Calculated properties

Ta2Nb5C7 [C2/m], C2/m order with 38% unlike pairs by PW91 (remark: doubtful: it includes the strain energy of another functional's geometry) -> ΔE relative to the C2/m ordered structure (33% unlike pairs) -0.586 meV atom⁻¹
ordered Hf0.5Zr0.5S2 [#2] by rev-vdW-DF2 (remark: doubtful: it relaxed to a cell whose proportions differ from the given one's by over 8%) -> ΔE relative to the C2/m ordered structure (33% unlike pairs) 0.233 meV atom⁻¹
HfMo2N3 [#12], C2/m chemical order, 50% hetero-pairs by WC (remark: doubtful: it includes the strain energy of another functional's geometry) -> ΔE relative to the C2/m ordered structure (33% unlike pairs) -31.33 meV atom⁻¹
ordered Sc0.375In0.25Al0.375N [#8], Cm chemical order, 50% hetero-pairs by HSEsol (remark: doubtful: it includes the strain energy of another functional's geometry) -> ΔE relative to the C2/m ordered structure (33% unlike pairs) -0.647 meV atom⁻¹